DFT results

elementary step (CH3)2NNH2* → CH3N(CH2)NH2* + H* over Ru(0001) in the presence of 1.3 adsorbed PhEt molecules per nm², 1.59 nm² cell, PhEt: ethylbenzene; r2SCAN+rVV10//rev-vdW-DF2 (remark: the same calculation in rev-vdW-DF2 missed its lab check on clean surfaces' barriers; any barrier to entering the layer is left out); transition-state energy referenced to the vapor-phase reactant: -0.93 eV